ordered Ga0.5Al0.5Sb [P-4m2], Nb substituting for Al, chemically ordered alloy, elemental reservoirs (Δμ_i = 0 for all species) / r2SCAN+rVV10 with HSE06 band edges (remark: not checked against measurements) / defect formation energy E^f for a mid-gap Fermi level: 2.16 eV / defect charge state q (E_F at midgap): 0.00 e
zinc blende ZnS [F-43m], Cl substituting for S, using elemental reference phases for the atomic chemical potentials / r2SCAN with HSE06 band edges (remark: not checked against measurements) / defect formation energy E^f for a mid-gap Fermi level: 0.12 eV / defect charge state q (E_F at midgap): 1 e
orthorhombic GeSe, Bi substituting for Se, using elemental reference phases for the atomic chemical potentials / rev-vdW-DF2 with HSE06 band edges (remark: not checked against measurements) / defect formation energy E^f for a mid-gap Fermi level: 1.61 eV / defect charge state q (E_F at midgap): -1 e
Si2CN4 [Aea2], Zr substituting for Si, using elemental reference phases for the atomic chemical potentials / rev-vdW-DF2 with HSE06 band edges (remark: not converged with the cell's size; not checked against measurements) / defect formation energy E^f for a mid-gap Fermi level: 0.12 eV / defect charge state q (E_F at midgap): 0.00 e
ordered AlSb0.125As0.875 [F-43m], P substituting for Sb, chemically ordered alloy, elemental reservoirs (Δμ_i = 0 for all species) / rev-vdW-DF2 with HSE06 band edges (remark: not checked against measurements) / defect formation energy E^f for a mid-gap Fermi level: -1.42 eV / defect charge state q (E_F at midgap): 0.00 e
alpha-Bi2Se3, P at an interstitial site, using elemental reference phases for the atomic chemical potentials / HSE06 (remark: a lower state may be missing; not checked against measurements) / defect formation energy E^f for a mid-gap Fermi level: 1.28 eV / defect charge state q (E_F at midgap): 3 e / defect formation energy of the +3 charge state for E_F at the valence band edge: 0.02 eV / defect formation energy of the -1 charge state for E_F at the valence band edge: 3.00 eV
zinc blende CdTe [F-43m], Ag substituting for Cd, using elemental reference phases for the atomic chemical potentials / HSE06 (remark: not checked against measurements) / defect formation energy E^f for a mid-gap Fermi level: 1.08 eV / defect charge state q (E_F at midgap): -1 e / defect formation energy of the 0 charge state for E_F at the valence band edge: 1.65 eV / defect formation energy of the -1 charge state for E_F at the valence band edge: 1.87 eV
rhombohedral BaTiO3 [R3m], interstitial W, with the pure elements as reservoirs / rev-vdW-DF2 with HSE06 band edges (remark: a lower state may be missing; an unsure finite-size correction; the guest may have taken a host atom's site; not checked against measurements) / defect formation energy E^f for a mid-gap Fermi level: 1.78 eV / defect charge state q (E_F at midgap): 6 e
ordered In0.125Al0.875N [Cm], Re substituting for Al, ordered alloy, Wyckoff position 4b coordinated by 4 N atoms at 1.90 Å on average, using elemental reservoirs / HSE06 (remark: a hybrid suits this metal reservoir poorly; not checked against measurements) / defect formation energy E^f for a mid-gap Fermi level: 5.95 eV / defect charge state q (E_F at midgap): 1 e / defect formation energy of the +4 charge state for E_F at the valence band edge: 0.69 eV / defect formation energy of the +3 charge state for E_F at the valence band edge: 0.81 eV / defect formation energy of the +2 charge state for E_F at the valence band edge: 1.47 eV / defect formation energy of the +1 charge state for E_F at the valence band edge: 3.68 eV
rhombohedral YOF, Bi substituting for Y, using elemental reference phases for the atomic chemical potentials / rev-vdW-DF2 with HSE06 band edges (remark: not checked against measurements) / defect formation energy E^f for a mid-gap Fermi level: 6.53 eV / defect charge state q (E_F at midgap): 0.00 e
c-BN, Bi substituting for B, using elemental reference phases for the atomic chemical potentials / rev-vdW-DF2 with HSE06 band edges (remark: not converged with the cell's size; not checked against measurements) / defect formation energy E^f for a mid-gap Fermi level: 17.02 eV / defect charge state q (E_F at midgap): 1 e
ordered In0.25Al0.75As [P-43m], W substituting for Al, chemically ordered alloy, elemental reservoirs (Δμ_i = 0 for all species) / HSE06 (remark: a hybrid suits this metal reservoir poorly; not checked against measurements) / defect formation energy E^f for a mid-gap Fermi level: 4.04 eV / defect charge state q (E_F at midgap): 1 e / defect formation energy of the +2 charge state for E_F at the valence band edge: 2.95 eV / defect formation energy of the +1 charge state for E_F at the valence band edge: 2.97 eV / defect formation energy of the 0 charge state for E_F at the valence band edge: 4.11 eV / defect formation energy of the -1 charge state for E_F at the valence band edge: 5.89 eV
wurtzite InN, Ba substituting for In, using elemental reference phases for the atomic chemical potentials / rev-vdW-DF2 with HSE06 band edges (remark: an unsure finite-size correction; not converged with the cell's size; not checked against measurements) / defect formation energy E^f for a mid-gap Fermi level: 1.11 eV / defect charge state q (E_F at midgap): 0.00 e
Ga3AlP4 [P-43m], Mo on Ga's site, an ordered alloy, in the growth that favours it most, with chemical potentials relative to the elements of -0.47 eV for Mo and -0.1 eV for Ga / r2SCAN with HSE06 band edges (remark: not checked against measurements) / defect formation energy E^f for a mid-gap Fermi level: 2.86 eV
inverse spinel Zn2SnO4 [P4122], Ar at an interstitial site, using elemental reference phases for the atomic chemical potentials / r2SCAN with HSE06 band edges (remark: a lower state may be missing; not checked against measurements) / defect formation energy E^f for a mid-gap Fermi level: 5.80 eV / defect charge state q (E_F at midgap): 0.00 e
CaF2 [Fm-3m], Se on F's site, with the pure elements as reservoirs / HSE06 (remark: not checked against measurements) / defect formation energy E^f for a mid-gap Fermi level: 8.29 eV / defect charge state q (E_F at midgap): 0.00 e / defect formation energy of the +3 charge state for E_F at the valence band edge: -2.03 eV / defect formation energy of the +1 charge state for E_F at the valence band edge: 4.02 eV / defect formation energy of the 0 charge state for E_F at the valence band edge: 8.29 eV / defect formation energy of the -1 charge state for E_F at the valence band edge: 13.37 eV